First-principles data

MoGa₂ (P6₂22, #180)
functional: r2SCAN
density: 8.58 g cm⁻³
E_hull (compound itself excluded from the hull): 138 meV/atom
crystal binding energy relative to isolated atoms: 3.82 eV/atom
N(EF): 0.84 per eV per atom

Ta₄Mo₃Ir (Im3̄m, #229)
functional: r2SCAN
density: 15.20 g cm⁻³
E_hull (compound itself excluded from the hull): -5 meV/atom
crystal binding energy relative to isolated atoms: 7.36 eV/atom
N(EF): 0.71 per eV per atom